We ran BLYP on a chromium dopant on an indium site in PtIn2 (Fm-3m) (site fraction 1/16) (remark: doubtful: it includes the strain energy of another functional's geometry) and found that its substitutional energy is 2.15 eV.

When Cd3TeSe2 (C2) is calculated with PBEsol, the mean atomic volume is 26.6 Å^3/atom.

When a bromine dopant on a selenium site (site 3 of 4) in In8Te3Se4S (P3m1) (site fraction 1/12) is calculated with SCAN+rVV10 (remark: doubtful: the moment doesn't fit the electron count, so bands are partly filled on this k-mesh), the total spin magnetic moment of the cell is 0.649 Bohr magnetons and the largest atomic spin magnetic moment is 0.036 Bohr magnetons.

We ran vdW-DF2 on a cadmium dopant on a silver site in BaAgSb (P63/mmc) (site fraction 1/8) and found that its calculated electronic gap between occupied and empty levels is 0.000 eV.

We ran r²SCAN+rVV10 on Ir6Al2B (Fm-3m) and found that its electronic DOS in a window of about ±0.2 eV centered on the Fermi energy is 0.510 states/eV per atom.

When a neutral niobium vacancy defect (site 4 of 5) in Nb14WFe (P4/mmm) (periodic cell with 32 atoms) is calculated with PBEsol (remark: doubtful), the total spin magnetic moment of the cell is 0.240 Bohr magnetons.

We ran MS-PBEl on an aluminum dopant on an indium site in ScPt6In (P4/mmm) (site fraction 1/4) (remark: doubtful: it includes the strain energy of another functional's geometry) and found that its substitutional energy is -1.46 eV.

When a scandium dopant on a germanium site in half-Heusler TiPtGe (site fraction 1/8) is calculated with optB88-vdW, the total spin magnetic moment of the cell is 1 Bohr magnetons and the largest atomic spin magnetic moment is 0.282 Bohr magnetons.

When the (100) surface of BaRhPtIn2 (P4/nmm) (4.6 Å film) is calculated with r²SCAN+SOC, the electronic DOS in a window of about ±0.2 eV centered on the Fermi energy is 0.519 states/eV per atom.

When neutral interstitial silicon in La2Pt4AlSi3 (C222) (30-atom supercell, referenced to the pure elements) is calculated with PBEsol, the E_f is 1.71 eV.

When InGa7Sb8 (Pmm2) is calculated with HSE06, the calculated maximum gap around the Fermi energy is 0.571 eV and the calculated electronic gap between occupied and empty levels is 0.571 eV.

We ran optB88-vdW on the (101) facet of Zr3Pd2Al (P4/mmm) (slab thickness = 11.7 Å) and found that its E_vac − EF is 3.73 eV.

When the (001) facet of Ti2Pt3 (Cmcm) (slab thickness = 4.6 Å) is calculated with vdW-DF-cx, the calculated band-gap energy is 0.00 eV.

We ran HSE06 on In substituting for Ti in LiNbO3-type ZnTiO3 (R3c) (1 in 14) (remark: doubtful: it includes the strain energy of another functional's geometry) and found that its substitutional energy is 7.83 eV.

When a neutral Pt vacancy (site 3 of 3) in Th3Pt4 (R-3) (28-atom cell, Th-rich) is calculated with PET-OMat-S (machine-learned potential), the E_f is 0.21 eV.

We ran HSE06 on the (110) facet of Sc4PdAg3 (P4/mmm) (slab thickness = 9.4 Å) (remark: doubtful: it includes the strain energy of another functional's geometry) and found that its γ_surf is 1.21 J/m².

We ran HSE12s on Co2NiCu (I-4m2) and found that its net magnetization is 1.22 Bohr magnetons per atom.

When a neutral P-on-Cu antisite in Cu3PS4 (P-43m) (32-atom cell) is calculated with AM05, the electronic DOS in a window of about ±0.4 eV centered on the Fermi energy is 0.116 states/eV per atom.

When Ga4NP3 (P3m1) is calculated with PET-OMat-S (machine-learned potential), the formation energy from the elements is -0.27 eV per atom.

When an iron dopant on a titanium site (12-fold site) in Ti5Se4 (I4/m) (site fraction 1/15) is calculated with HSE03 (remark: doubtful: the run may have ended in a false, metastable or unconverged electronic or spin state), the total spin magnetic moment of the cell is 1.78 Bohr magnetons.

We ran HSE06 on the (100) surface of BaBiS2F (P4/nmm) (10.3 Å film) and found that its mean NN distance is 2.571 angstrom, its z_max − z_min of the slab's atomic positions is 8.995 angstrom and its shortest interatomic contact is 2.383 angstrom.

We ran r²SCAN on AuZnGe (F-43m) and found that its formation energy from the elements is -0.05 eV per atom.

When a neutral As interstitial in In4GaAsSb4 (R3m) (30-atom cell) is calculated with PBEsol (remark: doubtful: a missing or small moment may come from starting with too little spin, or none), the electronic DOS in a window of about ±0.4 eV centered on the Fermi energy is 0.140 states/eV per atom.

When Si substituting for Mo in Mo (Im-3m) (1 in 32) is calculated with r²SCAN, the electronic DOS in a window of about ±0.4 eV centered on the Fermi energy is 0.575 states/eV per atom.